Formula; Space group; Case; Method; Remark; Result
CF3CO(ads) → CF3(ads) + CO(ads) on N-covered Rh(111), initial N coverage 4.0 atoms nm⁻²; -; lateral cell area: 1.01 nm²; optB88-vdW//rev-vdW-DF2; not checked against measurements; reaction energy (each species adsorbed separately) -0.84 eV
coherently strained Al0.25Ga0.75N on GaN(0001); -; "Al atom (bonded to 4 N at 1.83 to 2.29 Å; 2.7 Å from the defect's centre; 1.7 Å into the Al0.25Ga0.75N from the interface at the N face (000-1) of GaN) at an N vacancy (charge +3; 0.9 Å into the GaN from the interface at the N face (000-1) of GaN) in a stack"; r2SCAN ΔSCF on HSE06 geometries; "atoms' shifts narrowly missed their lab check; one small model of the interface; the alloy is an ordered stand-in; the frozen core made Al's shifts 12% off in test molecules"; core-level Al 2p binding-energy shift (relative to the same atom without the defect) 1.55 eV
gaseous NHCl; -; name: chlorohydridonitrogen; ωB97M-V//ωB97X-D3(BJ); "not checked against measurements; a ground state's spin is unsure"; adiabatic ionization energy 10.45 eV
gas-phase reaction Ge(NMe2)(OH)3 → Ge(OH)3 + NMe2; -; -; CCSD(T)//PBE0-D3(BJ); not checked against measurements; bond dissociation enthalpy at 298 K 333.2 kJ/mol
gaseous Mo(CO)4(NH3); -; name: amminetetracarbonylmolybdenum; r2SCAN-D4//ωB97X-D3(BJ); not checked against measurements; "vertical ionization energy 7.74 eV; adiabatic ionization energy 7.58 eV; vertical electron affinity 1.02 eV; adiabatic electron affinity 1.27 eV; anion vertical detachment energy 1.45 eV"
amorphous mixed oxide of indium, gallium and zinc in the atomic proportions 5:1:6; -; "O atom (bonded to 3 In and 1 Zn; 2.94 Å from the defect) at interstitial H (charge -1; as a hydroxyl; nearest metals Zn at 2.4 Å, Zn at 2.5 Å, In at 2.7 Å, Zn at 2.9 Å and Zn at 3.3 Å)"; r2SCAN; "such values missed their lab check; a learned potential made the glass; it may ionize in a larger cell; metals trap two of the electrons, and in HSE06 such forms are almost never as stable as charge +1"; "quadrupole coupling C_Q of ¹⁷O -2.39 MHz; field-gradient asymmetry η 0.77"
gas-phase reaction ZrI → Zr + I; -; -; a collision-limit estimate on CCSD(T)//PBE0-D3(BJ); "not checked against measurements; spin-orbit coupling is treated only roughly; a ground state's spin is unsure"; "log10 of an upper bound on the high-pressure rate constant in s⁻¹ (200 °C) -18.6; log10 of an upper bound on the high-pressure rate constant in s⁻¹ (300 °C) -12.9; log10 of an upper bound on the high-pressure rate constant in s⁻¹ (400 °C) -8.8"
ordered In0.125Al0.875N; Cm; Ni_In, ordered phase of the alloy; DD-RSH-CAM; "less sure for a partly filled d or f shell; this method missed its lab check"; "transition level above valence band (+1/0) 0.32 eV; transition level below conduction band (+1/0) 4.91 eV; transition level above valence band (0/-1) 2.37 eV; transition level below conduction band (0/-1) 2.86 eV"
breaking of the Mo-O bond in a cluster model of MoO3, MoO2(OH)-OMoO2OH, by aqueous H2O2 along a pathway that preserves the latter's O-O bond; -; 1 M etchant, 3 more waters treated explicitly, bond from the metal to the incoming group forms first; ωB97M-V/SMD//B3LYP-D4; "this method missed its lab check; the change with temperature is unreliable; the metal has fewer neighbors than in many solids, so may react far more easily than its film; the metal may hold too few waters; ωB97M-V's barriers on metals are below measured ones; forms with a further bridge, which can be much lower, were left out"; "Gibbs energy barrier at 80 °C (largest rise from the reactants or any minimum reached first) 67.2 kJ/mol; log10 of the Eyring rate per bond in s⁻¹ (80 °C, 1 mol/L of etchant) 2.9"
a-InGaZnO4; -; O atom (neighbours Ga at 1.81 Å (which has 4 O), Zn at 1.97 Å (4 O), In at 2.08 Å (6 O)), no defects, quench #6; r2SCAN ΔSCF; "not checked against measurements; a learned potential made the glass"; core-level O 1s binding-energy shift (relative to its element's mean in the defect-free film) -0.14 eV
gaseous Zn(allyl)2; -; name: bis(allyl)zinc; ωB97M-V//ωB97X-D3(BJ); -; "Zn 4s share of the extra electron's orbital in the rearranged anion 37 %; C 2p share of the extra electron's orbital in the rearranged anion 24 %; C 2s share of the extra electron's orbital in the rearranged anion 5 %; share of the extra electron's orbital in the rearranged anion that lies outside the free atoms' occupied shells 32 %; root-mean-square radius of the extra electron's orbital in the rearranged anion 2.7 Å"
gaseous WCl5(C2H4); -; name: pentachloro(ethylene)tungsten; ωB97M-V//ωB97X-D3(BJ); -; "W 5d share of the extra electron's orbital in the relaxed anion 67 %; Cl 3p share of the extra electron's orbital in the relaxed anion 30 %; root-mean-square radius of the extra electron's orbital in the relaxed anion 1.7 Å"
Al in place of Zn at the 180° domain wall on (11-20) in wurtzite ZnO; -; the armchair inversion boundary, charge +1, one defect per 116 Å² of wall; LDA on r2SCAN+rVV10 geometries; "not checked against measurements; uncorrected for its images' field, which can attract the wall"; "binding energy to the wall (positive if they attract) 0.051 eV; size of its energy difference between the two domains 0.000 eV"
single Mo interstitial in the interior of a freestanding, 4% biaxially tensile-strained 2H-MoS2 monolayer; -; -; r2SCAN+rVV10 + spin-orbit coupling; such values missed their lab check; "transition level above valence band (+1/0) -0.05 eV; transition level below conduction band (+1/0) 0.92 eV; transition level relative to the vacuum level (+1/0) -5.95 eV"
rutile (TiO2); -; Bi_Ti, μi = μi(pure element) for every species; HSE06; "a hybrid suits this metal reservoir poorly; not checked against measurements"; "formation energy with Fermi level in mid gap 7.65 eV; most stable charge with Fermi level in mid gap 1 e; formation energy with Fermi level at valence band top (charge +1) 5.95 eV; formation energy with Fermi level at valence band top (charge -1) 9.92 eV"
amorphous SiBCN with 8% H (modelled as Si28B24N54C8H10); -; one H2 molecule; PBE0-D3(BJ) on r2SCAN+rVV10 geometries; "not checked against measurements; the glass is a bond-switching model; for the intact gas, which may also react with the glass"; solution energy at the lowest site (from the free gas, negative if bound, median over 5 cells) -0.20 eV
solution-phase reaction C6H5NO2 + [SiO2(OH)2]²⁻ → H2O + [SiO2(C6H4NO2)(OH)]²⁻ (solvent: water); -; ligand, in any protonation state: picolinate; PBE0-D3(BJ)/SMD//B3LYP-D4 with no outer waters; not checked against measurements, and ωB97M-V/SMD's mean absolute error on binding constants is 8.1 log units; log10 of the equilibrium constant at 25 °C -3.9
Ta; Im-3m; random distribution of interstitial hydrogen, c = 12.0/100 per lattice site; PBEsol; -; "density 16.8 g/cm³; volume change from the perfect crystal with as many sites (uncertain by 0.5 points or more) 1.9 %"
TiN(100) (clean surface); -; "bis(cyclopentadienyl)ruthenium adsorbed on a full inhibitor layer of aniline (bound by aniline → C6H6N* + ½ H2; 4.5 per nm²), less one molecule per cell,, slab cell with a surface area of 1.78 nm²"; optB88-vdW//r2SCAN+rVV10; not checked against measurements; molecular adsorption energy (negative if bound) -1.50 eV
metal-ferroelectric-metal stack of (001)-oriented P4mm PbTiO3 and Pt(001) electrodes at zero bias; -; 21 cation planes thick, ending in TiO2, fcc Pt strained to fit the film, abrupt single-domain model; PBEsol on r2SCAN+rVV10 geometries; "the same calculation in r2SCAN+rVV10 missed its lab check; a band edge may be pinned at the Fermi level; includes any change in the interface's bonding"; change in the electron barrier on polarization switching (pointing away from the electrode minus toward it) 0.46 eV
amorphous ternary oxide containing indium and gallium in a mole ratio of 2 to 1; -; O atom (bonded to 2 In and 2 Ga at 1.86 to 2.44 Å), no defects, quench #2; LAK on r2SCAN geometries; "such values missed their lab check; a learned potential made the glass"; quadrupole coupling C_Q of ¹⁷O 2.39 MHz
gas-phase dissociation GaCl2(NEt2) → GaCl2 + NEt2; -; -; PBE0-D3(BJ)//ωB97X-D3(BJ); not checked against measurements; bond dissociation energy at 0 K 2.98 eV
cyclo[C(CHCH3)CHCHCHCH]* on Si-terminated IrSi(011) (lattice axes b < a < c); -; -; optB88-vdW//rev-vdW-DF2; the same calculation in rev-vdW-DF2 missed its lab check on binding energies; "harmonic free energy of adsorption at 10 Pa (200 °C) -0.67 eV; harmonic free energy of adsorption at 10 Pa (300 °C) -0.37 eV; harmonic free energy of adsorption at 10 Pa (400 °C) -0.06 eV"
the gas-phase dissociation RhMeCl → RhCl + CH3; -; -; CCSD(T)//ωB97X-D3(BJ); not checked against measurements; bond dissociation energy at 0 K 2.21 eV